Compound, Symmetry, System, Method, Remark, Result, measured
Ti2Ru3Ir3Al4, "Imm2, No. 44", "neutral vacant Ru site (site 2 of 3), 24-site supercell", BEEF-vdW, -, mean density of states in a window of roughly ±0.4 eV centred on EF 0.275 states/eV per atom, -
TaAs (tantalum monoarsenide), "I41md, No. 109", "Cu-for-Ta substitution, 1-in-18 replacement", HSE06, -, calculated electronic gap between occupied and empty levels 0.000 eV, -
In7GaAs6Sb2, Pm, "neutral Sb vacancy (next to 4 In), 32-atom cell", r²SCAN+D3(BJ), -, calculated electronic gap between occupied and empty levels 0.000 eV, -
MgRuGa(110), "I4mm, No. 107", thickness t = 13.5 Å, HSEsol+SOC, -, mean density of states in a window of roughly ±0.2 eV centred on EF 0.331 states/eV per atom, -
WMo3S2Te6, "Cm, No. 8", "neutral vacant S site (next to 3 Mo), 24-atom supercell, elemental reference states", LDA, doubtful: it includes the strain energy of another functional's geometry, defect formation enthalpy ΔHf 4.13 eV, -
Y2Ag2Ga3, "C2/m, No. 12", -, PBEsol, -, Debye characteristic temperature from elastic data 303.5 K, -
YCu6O8, Fm-3m, "B substituting for O, 1 in 32", PBEsol, -, energy of substitution -0.12 eV, -
In6AlP6As, "R3m, No. 160", "neutral vacant In site (site 4 of 6), 42-site supercell", r2SCAN, "doubtful: the moment doesn't fit the electron count, so bands are partly filled on this k-mesh", calculated largest spacing between adjacent energy levels near the Fermi level 0.370 eV; calculated electronic gap between occupied and empty levels 0.000 eV, -
CaLaAuSn, "F-43m, No. 216", "neutral Au antisite on the Ca site, 32-atom supercell, elemental reference states", r²SCAN+SOC, -, defect formation enthalpy ΔHf 1.44 eV, -
Pd3Au8, "C2/m, No. 12", "Cd-for-Au substitution (site 3 of 4), 1-in-24 replacement", r2SCAN, -, energy of substitution -0.79 eV, -
Al4Te3S, Pm-3m, -, r2SCAN, -, density 4.677 g/cm³; average nearest-neighbour interatomic distance 2.852 Å; lattice parameter a 5.704 Å; mean interatomic distance between tellurium and its 6 nearest neighbouring atoms 2.852 Å; mean interatomic distance between sulfur and its 6 nearest neighbouring atoms 2.852 Å, -
SnGe6Si, "R3, No. 146", "neutral vacant Sn site, 32-atom supercell, elemental reference states", LAK, doubtful: it includes the strain energy of another functional's geometry, defect formation enthalpy ΔHf 1.35 eV, -
BaHgSnS4, "Ama2, No. 40", "neutral Sn antisite on the Hg site, 28-atom supercell, elemental reference states", r2SCAN, -, defect formation enthalpy ΔHf 0.07 eV, -
In2GaAl5N8, "Cm, No. 8", "neutral Ga interstitial, 32-atom supercell, elemental reference states", r2SCAN, -, defect formation enthalpy ΔHf 7.84 eV, -
GaAl2As3, Pmn21, "(100) surface, 10.0 Å film", HSE06, -, calculated smallest direct gap 1.775 eV, -
Bi3Te2Se2, "C2/m, No. 12", -, r²SCAN+D4, doubtful: it includes the strain energy of another functional's geometry, heat of formation -0.28 eV atom⁻¹, -
Ag3CuCo2Sn2, "R-3m, No. 166", -, HSE06, -, mean density of states in a window of roughly ±0.4 eV centred on EF 0.254 states/eV per atom, -
BaTa2Se5S, "Cm, No. 8", -, optB88-vdW, doubtful: it includes the strain energy of another functional's geometry, energy relative to the composition-weighted average of BaTa2S6 and BaTa2Se6 in their C2/m forms 1.740 meV per atom, -
Ga5Al3As2Sb6, Pm, "neutral Sb vacancy (site 4 of 6), 32-atom cell", r2SCAN, -, mean outward NN displacement Δr around the defect -0.099 Å; maximum host-atom displacement 0.716 Å, -
Cd4FeOSe4(100), "I-4, No. 82", thickness t = 9.1 Å, HSE06, doubtful, electron affinity (EA) 4.98 eV, -
Y3Au2Ga(110), "P4/mmm, No. 123", thickness t = 7.5 Å, HISS, -, work function 3.53 eV, -
HfTa2WC4, R3m, "Zr substituting for Ta (site 3 of 4), 25% Zr", HSE06, -, mean density of states in a window of roughly ±0.4 eV centred on EF 0.232 states/eV per atom, -
wurtzite aluminium nitride, "P63mc, No. 186", "Li-for-Al substitution, 1-in-36 replacement", PET-OMat-S+D3(BJ) (machine-learned potential), -, energy of substitution 4.99 eV, -
PdPS (palladium phosphide sulfide), "Pbcn, No. 60", "two-dimensional crystal, layer number N = 1", SCAN+rVV10, -, calculated smallest direct gap 1.724 eV, "bulk PdPS (Pbcn): optical gap = 1.38 eV (single crystal, 298 K, optical transmission)"
Zr3MnAl3Si2, "P-62m, No. 189", "neutral Zr antisite on the Si site, 27-site supercell", HSE06, -, mean density of states in a window of roughly ±0.4 eV centred on EF 0.323 states/eV per atom, -
PtI2Br, "C2/c, No. 15", -, r²SCANh, -, calculated electronic band gap 0.90 eV, -
V2WSi6, C222, "(001) surface, 12.7 Å film", PBEsol, -, surface energy σ 2.37 J/m², -
CaPtPdAl2, "P4/nmm, No. 129", "neutral Ca interstitial, 30-site supercell", r2SCAN, -, mean density of states in a window of roughly ±0.4 eV centred on EF 0.418 states/eV per atom, -
YPtP, P-6m2, "(11-20) surface, 12.2 Å film", PBEsol, -, surface energy σ 1.60 J/m², -
Sr2TaO4, I4/mmm, "neutral O vacancy (next to 2 Ta), 35-atom cell", r2SCAN, -, mean density of states in a window of roughly ±0.4 eV centred on EF 0.234 states/eV per atom, -
BaPbHgO2Br2(010), "Cm, No. 8", thickness t = 8.2 Å, HISS+SOC, -, electron affinity (EA) 2.11 eV, -
Hf2VTe6, "C2/m, No. 12", "two-dimensional crystal, layer number N = 1", PBEsol, -, work function 4.96 eV, -